Simulation summary

Q: What does DFT-r2SCAN give for olivine-type Mn2SiSe4 (at 600 K)?
A: The frequency ω at which the normalized cumulative κL of 100 nm grains reaches 50% is 43 1/cm and the frequency ω at which the normalized cumulative κL of 100 nm grains reaches 90% is 116 1/cm.

Q: What does DFT-r2SCAN give for Na2PtO3 (space group Fddd, orthorhombic) (at 600 K)?
A: The frequency ω at which the normalized cumulative κL of 100 nm grains reaches 50% is 80 1/cm and the frequency ω at which the normalized cumulative κL of 100 nm grains reaches 90% is 222 1/cm.

Task: estimate the DFT-r2SCAN result for Er3O2F5 (space group Pnma, orthorhombic) (at 600 K).
Answer: frequency ω at which the normalized cumulative κL of 100 nm grains reaches 50% 60 1/cm and frequency ω at which the normalized cumulative κL of 100 nm grains reaches 90% 206 1/cm

Q: What does DFT-r2SCAN give for zuktamrurite (FeP2) (at 300 K)?
A: The frequency ω at which the normalized cumulative κL of 100 nm grains reaches 50% is 229 1/cm and the frequency ω at which the normalized cumulative κL of 100 nm grains reaches 90% is 347 1/cm.

Q: What does DFT-r2SCAN give for K3Tm(PO4)2 (space group P21/m) (at 300 K)?
A: The frequency ω at which the normalized cumulative κL of 100 nm grains reaches 50% is 55 1/cm and the frequency ω at which the normalized cumulative κL of 100 nm grains reaches 90% is 210 1/cm.

Q: What does DFT-r2SCAN give for Cu2CdSiTe2S2 (space group Fmm2, orthorhombic) (at 300 K)?
A: The frequency ω at which the normalized cumulative κL of 100 nm grains reaches 50% is 37 1/cm and the frequency ω at which the normalized cumulative κL of 100 nm grains reaches 90% is 77 1/cm.

Task: estimate the DFT-r2SCAN result for Rb2TiO3 (space group Cmce, orthorhombic) (at 300 K).
Answer: frequency ω at which the normalized cumulative κL of 100 nm grains reaches 50% 51 1/cm and frequency ω at which the normalized cumulative κL of 100 nm grains reaches 90% 343 1/cm

Q: What does r2SCAN+U give for Ca2NiTeO6 (space group P21/c) (at 300 K)?
A: The frequency ω at which the normalized cumulative κL of 100 nm grains reaches 50% is 91 1/cm and the frequency ω at which the normalized cumulative κL of 100 nm grains reaches 90% is 210 1/cm.

Task: estimate the r2SCAN+U+rVV10 result for Hg3VS2F6 (space group C2/m, monoclinic) (at 300 K).
Answer: frequency ω at which the normalized cumulative κL of 100 nm grains reaches 50% 34 1/cm and frequency ω at which the normalized cumulative κL of 100 nm grains reaches 90% 190 1/cm

Task: estimate the DFT-r2SCAN result for BiScO3 (space group C2/c) (at 600 K).
Answer: frequency ω at which the normalized cumulative κL of 100 nm grains reaches 50% 62 1/cm and frequency ω at which the normalized cumulative κL of 100 nm grains reaches 90% 303 1/cm

Q: What does r2SCAN+rVV10 give for BaV2O2F8 (space group P-1) (at 600 K)?
A: The frequency ω at which the normalized cumulative κL of 100 nm grains reaches 50% is 52 1/cm and the frequency ω at which the normalized cumulative κL of 100 nm grains reaches 90% is 643 1/cm.

Task: estimate the DFT-r2SCAN result for TlBS2 (space group R-3m, rhombohedral) (at 600 K).
Answer: frequency ω at which the normalized cumulative κL of 100 nm grains reaches 50% 130 1/cm and frequency ω at which the normalized cumulative κL of 100 nm grains reaches 90% 326 1/cm

Task: estimate the r2SCAN+U result for olivine Co2SiO4 (at 300 K).
Answer: frequency ω at which the normalized cumulative κL of 100 nm grains reaches 50% 91 1/cm and frequency ω at which the normalized cumulative κL of 100 nm grains reaches 90% 217 1/cm

Task: estimate the r2SCAN+rVV10 result for K2PaSe3 (space group C2/m) (at 600 K).
Answer: frequency ω at which the normalized cumulative κL of 100 nm grains reaches 50% 40 1/cm and frequency ω at which the normalized cumulative κL of 100 nm grains reaches 90% 96 1/cm

Task: estimate the r2SCAN+U result for Ca2AlVO5 (space group Cm, monoclinic) (at 300 K).
Answer: frequency ω at which the normalized cumulative κL of 100 nm grains reaches 50% 110 1/cm and frequency ω at which the normalized cumulative κL of 100 nm grains reaches 90% 436 1/cm

Task: estimate the DFT-r2SCAN result for Mn3TiS6 (space group R3) (at 300 K).
Answer: frequency ω at which the normalized cumulative κL of 100 nm grains reaches 50% 72 1/cm and frequency ω at which the normalized cumulative κL of 100 nm grains reaches 90% 157 1/cm

Task: estimate the DFT-r2SCAN result for M'-type TbTaO4 (at 300 K).
Answer: frequency ω at which the normalized cumulative κL of 100 nm grains reaches 50% 85 1/cm and frequency ω at which the normalized cumulative κL of 100 nm grains reaches 90% 357 1/cm

Task: estimate the DFT-r2SCAN result for Sm2SiO4Te (space group Pbcm) (at 300 K).
Answer: frequency ω at which the normalized cumulative κL of 100 nm grains reaches 50% 67 1/cm and frequency ω at which the normalized cumulative κL of 100 nm grains reaches 90% 253 1/cm

Task: estimate the r2SCAN+rVV10 result for Rb6OTe2 (space group P-3m1) (at 300 K).
Answer: frequency ω at which the normalized cumulative κL of 100 nm grains reaches 50% 34 1/cm and frequency ω at which the normalized cumulative κL of 100 nm grains reaches 90% 82 1/cm

Task: estimate the DFT-r2SCAN result for FePt2O6 (space group P-31m, trigonal) (at 300 K).
Answer: frequency ω at which the normalized cumulative κL of 100 nm grains reaches 50% 104 1/cm and frequency ω at which the normalized cumulative κL of 100 nm grains reaches 90% 317 1/cm

Task: estimate the DFT-r2SCAN result for MgZrTeO6 (space group P-31c) (at 600 K).
Answer: frequency ω at which the normalized cumulative κL of 100 nm grains reaches 50% 97 1/cm and frequency ω at which the normalized cumulative κL of 100 nm grains reaches 90% 352 1/cm

Task: estimate the DFT-r2SCAN result for Al2O3 (space group Pna21, orthorhombic) (at 300 K).
Answer: frequency ω at which the normalized cumulative κL of 100 nm grains reaches 50% 128 1/cm and frequency ω at which the normalized cumulative κL of 100 nm grains reaches 90% 361 1/cm

Task: estimate the DFT-r2SCAN result for La2ZnPtO6 (space group P21/c) (at 600 K).
Answer: frequency ω at which the normalized cumulative κL of 100 nm grains reaches 50% 61 1/cm and frequency ω at which the normalized cumulative κL of 100 nm grains reaches 90% 276 1/cm

Task: estimate the r2SCAN+U result for Ba4FeTaO8 (space group Cmmm, orthorhombic) (at 600 K).
Answer: frequency ω at which the normalized cumulative κL of 100 nm grains reaches 50% 60 1/cm and frequency ω at which the normalized cumulative κL of 100 nm grains reaches 90% 274 1/cm

Q: What does DFT-r2SCAN give for Na6CoSe4 (space group P63mc, hexagonal) (at 300 K)?
A: The frequency ω at which the normalized cumulative κL of 100 nm grains reaches 50% is 37 1/cm and the frequency ω at which the normalized cumulative κL of 100 nm grains reaches 90% is 100 1/cm.

Task: estimate the r2SCAN+rVV10 result for MgHg2CdSe4 (space group I-42m, tetragonal) (at 300 K).
Answer: frequency ω at which the normalized cumulative κL of 100 nm grains reaches 50% 48 1/cm and frequency ω at which the normalized cumulative κL of 100 nm grains reaches 90% 81 1/cm

Task: estimate the DFT-r2SCAN result for InAlF6 (space group R-3) (at 300 K).
Answer: frequency ω at which the normalized cumulative κL of 100 nm grains reaches 50% 69 1/cm and frequency ω at which the normalized cumulative κL of 100 nm grains reaches 90% 280 1/cm

Q: What does DFT-r2SCAN give for ThGeO4 (space group I41/a) (at 300 K)?
A: The frequency ω at which the normalized cumulative κL of 100 nm grains reaches 50% is 77 1/cm and the frequency ω at which the normalized cumulative κL of 100 nm grains reaches 90% is 313 1/cm.

Task: estimate the DFT-r2SCAN result for Al6(BO3)5F3 (space group P63/m, hexagonal) (at 600 K).
Answer: frequency ω at which the normalized cumulative κL of 100 nm grains reaches 50% 130 1/cm and frequency ω at which the normalized cumulative κL of 100 nm grains reaches 90% 337 1/cm

Task: estimate the r2SCAN+U result for Bi2FeInO6 (space group R3) (at 300 K).
Answer: frequency ω at which the normalized cumulative κL of 100 nm grains reaches 50% 48 1/cm and frequency ω at which the normalized cumulative κL of 100 nm grains reaches 90% 171 1/cm

Q: What does r2SCAN+U give for CoTa2O6 (space group P42/mnm, tetragonal) (at 300 K)?
A: The frequency ω at which the normalized cumulative κL of 100 nm grains reaches 50% is 92 1/cm and the frequency ω at which the normalized cumulative κL of 100 nm grains reaches 90% is 284 1/cm.

Q: What does r2SCAN+U give for low-temperature 4H-SrMnO3 (at 300 K)?
A: The frequency ω at which the normalized cumulative κL of 100 nm grains reaches 50% is 136 1/cm and the frequency ω at which the normalized cumulative κL of 100 nm grains reaches 90% is 441 1/cm.